Within PET-OMat-S (machine-learned potential), neutral Va_Cu (site 3 of 3) in Sr2Cu4GeAs3 (P-4m2) (30-atom cell, from the pure elements) is found to have an E_f of 0.5 eV.
Pd2Au3Sn2 (C2/m) was studied in PBEsol (remark: without LO-TO splitting), where its highest optical phonon frequency at Γ equals 186 1/cm.
Within r²SCAN, B_C (next to 3 Ta and 3 V) in TiTa2VC3 (R3m) (1 in 12) (remark: doubtful: the average over energy may be far from the value at the Fermi level itself, and can even change the other way) is found to have a near-Fermi-level density of states (DOS, window half-width ≈ 0.4 eV) of 0.548 states/eV per atom.
Within HSE06, HgZnSe2 (I-42d) is found to have a heat of formation of -0.6 eV per atom.
IrGaGe2 (Cmcm) was studied in OFR2, where its near-Fermi-level density of states (DOS, window half-width ≈ 0.2 eV) equals 0.203 states/eV per atom.
HfZrTa2Se8 (C2/m) was studied in rVV10, where its heat of formation equals -1.0 eV per atom.
Fe substituting for In (9-fold site) in La5In3O (Fmmm) (1 in 12) was studied in HSE06, where its near-Fermi-level density of states (DOS, window half-width ≈ 0.4 eV) equals 0.647 states/eV per atom.
Within HSEsol+SOC, the (010) surface of LuPtAl (Pnma) (8.7 Å film) is found to have a computed energy band gap of 0.0 eV.
Within r²SCAN, neutral Va_Cl in RbScGeCl6 (P312) (27-atom cell) is found to have an average outward movement of the atoms coordinating the defect site of -0.210 angstrom and a largest displacement of a host atom of 0.974 angstrom.
Within r²SCAN, TiPtAuCu (I-4m2) is found to have an average Fermi velocity of 1.688 10⁵ m/s.
SnSb3Te6 (Cm) was studied in LDA, where its near-Fermi-level density of states (DOS, window half-width ≈ 0.2 eV) equals 0.364 states/eV per atom.
The (010) surface of K2VCl3F (Immm) (4.9 Å film) was studied in PBEsol (remark: not the ground state), where its γ_surf equals 0.3 J/m².
Within PBEsol, ZrBi (P4/nmm) is found to have a near-Fermi-level density of states (DOS, window half-width ≈ 0.2 eV) of 0.580 states/eV per atom and an average Fermi velocity of 5.235 10⁵ m/s.
Within r²SCAN, Sn2GeSi3N8 (Cc) is found to have a static dielectric constant of 10.
Within HSE12, NiGaSn2O6 (R3) is found to have a largest local spin magnetic moment μ_spin of 1.727 μB.
RuNiGaAl (Pmmm) was studied in r²SCAN, where its near-Fermi-level density of states (DOS, window half-width ≈ 0.4 eV) equals 0.298 states/eV per atom.
Neutral Va_Sc (site 2 of 3) in Sc2InN3 (Pmmm) (48-atom cell) was studied in PBEsol (remark: doubtful: the moment doesn't fit the electron count, so bands are partly filled on this k-mesh), where its total spin moment per cell equals 1.69 μB and its largest local spin magnetic moment μ_spin equals 0.263 μB.
Hf substituting for Sc in Sc2TiB6 (P-31m) (1 in 12) was studied in r²SCAN, where its near-Fermi-level density of states (DOS, window half-width ≈ 0.4 eV) equals 0.246 states/eV per atom.
The (10-10) surface of Sc3PdAl3Si2 (P-62m) (17.1 Å film) was studied in WC (remark: doubtful: it includes the strain energy of another functional's geometry), where its γ_surf equals 1.6 J/m².
Within PBEsol, the (100) surface of KAg2PSe4 (I-42m) (13.7 Å film) is found to have a valence band maximum below the vacuum level of 4.5 eV.
Cd_In (site 1 of 2) in In2GaAlN4 (I-4) (12.5% Cd) was studied in HSE06, where its computed maximum bandgap in the neighbourhood of the Fermi energy equals 1.276 eV, its computed energy separation between the highest filled and lowest empty states equals 0.000 eV, its total spin moment per cell equals 1 μB and its largest local spin magnetic moment μ_spin equals 0.182 μB.
Within HSE06, neutral Au_Pd in Pd4AuIn3 (P4/mmm) (32-atom cell, from the pure elements) (remark: doubtful: it includes the strain energy of another functional's geometry) is found to have an E_f of 1.0 eV.
Within r²SCAN, Rh_Cu in L12-ordered Au3Cu (1 in 8) is found to have an energy of substitution of 0.7 eV.
AuAg4Zn4 (I4/mmm) was studied in SevenNet-0 (machine-learned potential) (remark: without LO-TO splitting), where its highest optical phonon frequency at Γ equals 134 1/cm.